the NiGe4(001) surface in P4/nbm (10.4 Å thick layer) was studied in LDA, where its work function equals 4.70 eV.
Within LDA, the (11-20) surface of RbIrTe2 in R-3m (6.2 Å film) is found to have a work function of 3.41 eV.
Within PBEsol, the Al3CuNb2(10-10) surface in P63/mmc (4.4 Å thick layer) (remark: doubtful: the k-mesh, or the interpolation on it, may be too coarse) is found to have a work function of 4.28 eV.
the Ga2Ir2LaSr(11-20) surface in P-3m1 (8.6 Å thick layer) was studied in r2SCAN, where its work function equals 3.00 eV.
Within HSE12s, the Ti2Si(100) surface in I4/mcm (9.1 Å thick layer) is found to have a work function of 2.80 eV.
Within HSE12, the Sn4Au5(101) surface in I4/m (11.3 Å thick layer) is found to have a work function of 4.46 eV.
A thin (110)-oriented layer of Pt5Rh4 (approximately 12 Å thick, {100} in cubic notation, with nickel replacing the outermost platinum) was studied in HSE06 (remark: doubtful), where its work function equals 4.36 eV.
Within HSE06, the CuNiYMg(110) surface in F-43m (4.6 Å thick layer) is found to have a work function of 2.75 eV.